Within DFT (r2SCAN), GaAl4As5 in P3m1 is found to have a Debye mean of the sound speeds of 3.70 km/s, a highest sound speed in any direction of 6.24 km/s, a lowest sound speed in any direction of 2.92 km/s, an acoustic impedance of a polycrystal of 23.3 MRayl and a least lattice thermal conductivity at 300 K by Cahill's model of 0.78 W/(m K).
Within DFT (r2SCAN), rhombohedral Li3GeSb3Te7 in No. 146 is found to have a Debye mean of the sound speeds of 1.94 km/s, a highest sound speed in any direction of 3.20 km/s, a lowest sound speed in any direction of 1.59 km/s, an acoustic impedance of a polycrystal of 16.3 MRayl and a least lattice thermal conductivity at 300 K by Cahill's model of 0.37 W/(m K).
Within DFT (r2SCAN), tetragonal Be5PtTe6 in No. 131 is found to have a Debye mean of the sound speeds of 2.56 km/s, a highest sound speed in any direction of 4.61 km/s, a lowest sound speed in any direction of 2.09 km/s, an acoustic impedance of a polycrystal of 25.2 MRayl and a least lattice thermal conductivity at 300 K by Cahill's model of 0.57 W/(m K).
Within DFT (r2SCAN), tetragonal Be2GeS4 in No. 111 is found to have a Debye mean of the sound speeds of 4.55 km/s, a highest sound speed in any direction of 7.43 km/s, a lowest sound speed in any direction of 3.31 km/s, an acoustic impedance of a polycrystal of 20.6 MRayl and a least lattice thermal conductivity at 300 K by Cahill's model of 1.06 W/(m K).